First-principles data

With RPBE on rescaled r2SCAN geometries, we obtain for H migration by the interstitial mechanism in Pd (space group Fm-3m) (remark: the same calculation in r2SCAN missed its lab check on activation energies; run without spin, though r2SCAN would give the crystal moments) a migration energy for three-dimensional diffusion excluding zero-point energy of 0.13 eV and a 3D diffusion barrier with r2SCAN zero-point correction of 0.24 eV.
Calculations on C migration by the interstitial mechanism in ZrN (space group Fm-3m) (at rest C takes a site of N and pushes that atom out) with r2SCAN (remark: not checked against measurements) yield a migration energy for three-dimensional diffusion excluding zero-point energy of 2.20 eV and a migration energy for three-dimensional diffusion including zero-point energy of 2.17 eV.
With RPBE on rescaled r2SCAN geometries, we obtain for diffusion of interstitial O in TiAlN2 (space group I41/amd, no. 141) (host N pushed off its site and replaced by O in the relaxed initial state) (remark: not checked against measurements) a migration energy for three-dimensional diffusion excluding zero-point energy of 2.38 eV and a 3D diffusion barrier with r2SCAN zero-point correction of 2.39 eV.
With r2SCAN, we obtain for diffusion of interstitial Cl in RuAl (space group Pm-3m, no. 221) (remark: not checked against measurements; the small cell strains the saddle, raising its energy) a migration energy for three-dimensional diffusion excluding zero-point energy of 1.44 eV and a migration energy for three-dimensional diffusion including zero-point energy of 1.42 eV.
With RPBE on rescaled r2SCAN geometries, we obtain for diffusion of interstitial H in PtAl2 (space group Fm-3m, no. 225) (remark: not checked against measurements; the saddle has a very soft mode, so its vibrations are rough) a 3D diffusion barrier with r2SCAN zero-point correction of 0.21 eV.
Calculations on B migration by the interstitial mechanism in TiAl3 (space group I4/mmm) with RPBE on rescaled r2SCAN geometries (remark: not checked against measurements) yield a migration energy for three-dimensional diffusion excluding zero-point energy of 1.85 eV and a 3D diffusion barrier with r2SCAN zero-point correction of 1.79 eV.
With r2SCAN+rVV10 on rescaled r2SCAN geometries, we obtain for diffusion of interstitial S in Cu (space group Fm-3m, no. 225) (remark: not checked against measurements; the small cell strains the saddle, raising its energy) a migration energy for three-dimensional diffusion excluding zero-point energy of 0.64 eV and a 3D diffusion barrier with r2SCAN zero-point correction of 0.62 eV.
Calculations on diffusion of interstitial Cl in Ru2Al3 (space group I4/mmm, no. 139) with RPBE on rescaled r2SCAN geometries (remark: not checked against measurements; reaching this path from the most stable site may cost more) yield a migration energy for three-dimensional diffusion excluding zero-point energy of 2.48 eV and a 3D diffusion barrier with r2SCAN zero-point correction of 2.47 eV.
With r2SCAN+rVV10 on rescaled r2SCAN geometries, we obtain for diffusion of interstitial F in W (space group Pm-3n, no. 223) (remark: not checked against measurements) a migration energy for three-dimensional diffusion excluding zero-point energy of 0.62 eV and a 3D diffusion barrier with r2SCAN zero-point correction of 0.61 eV.
Calculations on diffusion of interstitial N in NiAl (space group Pm-3m, no. 221) with r2SCAN+rVV10 on rescaled r2SCAN geometries (remark: not checked against measurements) yield a migration energy for three-dimensional diffusion excluding zero-point energy of 0.50 eV and a 3D diffusion barrier with r2SCAN zero-point correction of 0.48 eV.
With r2SCAN, we obtain for N migration by the interstitial mechanism in Al (space group Fm-3m) (remark: this method missed its lab check on diffusivities) a migration energy for three-dimensional diffusion excluding zero-point energy of 1.07 eV and a migration energy for three-dimensional diffusion including zero-point energy of 1.03 eV.
Calculations on diffusion of interstitial C in CoAl (space group Pm-3m, no. 221) with PBEsol on rescaled r2SCAN geometries (remark: not checked against measurements; run without spin, though r2SCAN would give the crystal moments) yield a migration energy for three-dimensional diffusion excluding zero-point energy of 0.65 eV and a 3D diffusion barrier with r2SCAN zero-point correction of 0.62 eV.
With r2SCAN, we obtain for diffusion of interstitial O in Pt (space group Fm-3m, no. 225) (remark: this method missed its lab check on diffusivities; run without spin, though r2SCAN would give the crystal moments) a migration energy for three-dimensional diffusion excluding zero-point energy of 1.66 eV and a migration energy for three-dimensional diffusion including zero-point energy of 1.62 eV.
With PBEsol on rescaled r2SCAN geometries, we obtain for S migration by the interstitial mechanism in TiN (space group Fm-3m) (at rest S takes a site of N and pushes that atom out) (remark: not checked against measurements; the small cell strains the interstitial, raising its energy; the small cell strains the saddle, raising its energy) a migration energy for three-dimensional diffusion excluding zero-point energy of 2.76 eV and a 3D diffusion barrier with r2SCAN zero-point correction of 2.74 eV.
Calculations on diffusion of interstitial S in Mo (space group Im-3m, no. 229) with RPBE on rescaled r2SCAN geometries (remark: not checked against measurements; the barrier differs much at the rougher settings that chose the path) yield a migration energy for three-dimensional diffusion excluding zero-point energy of 0.23 eV and a 3D diffusion barrier with r2SCAN zero-point correction of 0.21 eV.
Calculations on diffusion of interstitial B in TiSi (space group Pnma, no. 62) with RPBE on rescaled r2SCAN geometries (remark: not checked against measurements) yield a migration energy for three-dimensional diffusion excluding zero-point energy of 1.91 eV and a 3D diffusion barrier with r2SCAN zero-point correction of 1.89 eV.
With r2SCAN, we obtain for B migration by the interstitial mechanism in Ni3Al (space group Pm-3m) (remark: not checked against measurements; run without spin, though r2SCAN would give the crystal moments) a migration energy for three-dimensional diffusion excluding zero-point energy of 2.51 eV and a migration energy for three-dimensional diffusion including zero-point energy of 2.47 eV.
Calculations on diffusion of interstitial H in NiSi (space group Pnma, no. 62) with PBEsol on rescaled r2SCAN geometries (remark: not checked against measurements) yield a migration energy for three-dimensional diffusion excluding zero-point energy of 0.46 eV and a 3D diffusion barrier with r2SCAN zero-point correction of 0.45 eV.
Calculations on diffusion of interstitial N in RhAl (space group Pm-3m, no. 221) with RPBE on rescaled r2SCAN geometries (remark: not checked against measurements) yield a migration energy for three-dimensional diffusion excluding zero-point energy of 0.12 eV and a 3D diffusion barrier with r2SCAN zero-point correction of 0.11 eV.
Calculations on diffusion of interstitial S in IrAl (space group Pm-3m, no. 221) with r2SCAN (remark: not checked against measurements; the real crystal is probably full of vacancies, unlike this ideal one; the small cell strains the interstitial, raising its energy; the small cell strains the saddle, raising its energy) yield a migration energy for three-dimensional diffusion excluding zero-point energy of 0.76 eV and a migration energy for three-dimensional diffusion including zero-point energy of 0.75 eV.
Calculations on diffusion of interstitial F in HfN (space group Fm-3m, no. 225) with PBEsol on rescaled r2SCAN geometries (remark: not checked against measurements) yield a migration energy for three-dimensional diffusion excluding zero-point energy of 1.94 eV and a 3D diffusion barrier with r2SCAN zero-point correction of 1.92 eV.
With PBEsol on rescaled RPBE geometries, we obtain for diffusion of interstitial O in Co (space group Fm-3m, no. 225) (ferromagnetically ordered) (remark: the same calculation in RPBE missed its lab check on diffusivities) a migration energy for three-dimensional diffusion excluding zero-point energy of 1.14 eV and an Em for 3D diffusion (incl. RPBE ZPE) of 1.13 eV.
With r2SCAN+rVV10 on rescaled r2SCAN geometries, we obtain for diffusion of interstitial Br in CuAl2 (space group I4/mcm, no. 140) (remark: not checked against measurements; the small cell strains the interstitial, raising its energy; the small cell strains the saddle, raising its energy; the whole cell distorts at a saddle, so it may depend much on the cell's size; one hop wasn't confirmed by a DFT saddle, so a barrier may be higher) a migration energy for three-dimensional diffusion excluding zero-point energy of 2.07 eV and a 3D diffusion barrier with r2SCAN zero-point correction of 2.05 eV.
With RPBE on rescaled r2SCAN geometries, we obtain for diffusion of interstitial H in Ta2N (space group P-31m, no. 162) (remark: not checked against measurements; reaching this path from the most stable site may cost more) a migration energy for three-dimensional diffusion excluding zero-point energy of 0.82 eV and a 3D diffusion barrier with r2SCAN zero-point correction of 0.91 eV.
With r2SCAN, we obtain for diffusion of interstitial P in Ru (space group P63/mmc, no. 194) (remark: not checked against measurements; the small cell strains the interstitial, raising its energy; the small cell strains the saddle, raising its energy) a migration energy for three-dimensional diffusion excluding zero-point energy of 1.02 eV and a migration energy for three-dimensional diffusion including zero-point energy of 0.99 eV.
With r2SCAN+rVV10 on rescaled r2SCAN geometries, we obtain for diffusion of interstitial C in TiSi2 (space group Fddd, no. 70) (remark: not checked against measurements; the barrier for three-dimensional diffusion is at rougher settings) a migration energy for three-dimensional diffusion excluding zero-point energy of 1.11 eV and a 3D diffusion barrier with r2SCAN zero-point correction of 1.10 eV.
Calculations on diffusion of interstitial H in Mo3Si (space group Pm-3n, no. 223) with PBEsol on rescaled r2SCAN geometries (remark: not checked against measurements) yield a migration energy for three-dimensional diffusion excluding zero-point energy of 0.33 eV and a 3D diffusion barrier with r2SCAN zero-point correction of 0.25 eV.
Calculations on Cl migration by the interstitial mechanism in ScAl (space group Pm-3m) with r2SCAN (remark: not checked against measurements) yield a migration energy for three-dimensional diffusion excluding zero-point energy of 1.43 eV and a migration energy for three-dimensional diffusion including zero-point energy of 1.41 eV.
With RPBE on rescaled r2SCAN geometries, we obtain for F migration by the interstitial mechanism in RuSi (space group Pm-3m) (remark: not checked against measurements) a migration energy for three-dimensional diffusion excluding zero-point energy of 0.61 eV and a 3D diffusion barrier with r2SCAN zero-point correction of 0.57 eV.
Calculations on H migration by the interstitial mechanism in NbN (space group P-6m2) with RPBE on rescaled r2SCAN geometries (remark: not checked against measurements) yield a migration energy for three-dimensional diffusion excluding zero-point energy of 2.08 eV and a 3D diffusion barrier with r2SCAN zero-point correction of 2.08 eV.
Calculations on diffusion of interstitial He in Al3Sc (space group Pm-3m, no. 221) with r2SCAN (remark: not checked against measurements) yield a migration energy for three-dimensional diffusion excluding zero-point energy of 1.03 eV and a migration energy for three-dimensional diffusion including zero-point energy of 1.02 eV.
With RPBE on rescaled r2SCAN geometries, we obtain for diffusion of interstitial O in Ni2Si (space group Pnma, no. 62) (remark: not checked against measurements) a migration energy for three-dimensional diffusion excluding zero-point energy of 1.07 eV and a 3D diffusion barrier with r2SCAN zero-point correction of 1.07 eV.